Simulation summary

With r²SCAN+rVV10//rev-vdW-DF2, we obtain for the reaction Ru(Me-amd)2(CO)2* + H* → Ru(Me-amd)(CO)2* + HMe-amd* on Ru(0001) precovered with 10.1 H per nm² (1.59 nm² cell, HMe-amd: N,N'-dimethylacetamidine, Me-amd: N,N'-dimethylacetamidinate) (remark: the same calculation in rev-vdW-DF2 missed its lab check on clean surfaces' barriers; the search may have missed a lower arrangement of the layer; the barrier may be too low, as DFT didn't follow the whole path) an activation energy Ea (reference: reactants adsorbed separately) of 1.57 eV.
With rev-vdW-DF2, we obtain for the reaction cyclo[C(CH2)CHCHCHCH]* + O* → cyclo[C(CH)CHCHCHCH]* + OH* on Rh(100) (remark: this method missed its lab check) an activation energy Ea (reference: reactants adsorbed separately) of 1.44 eV.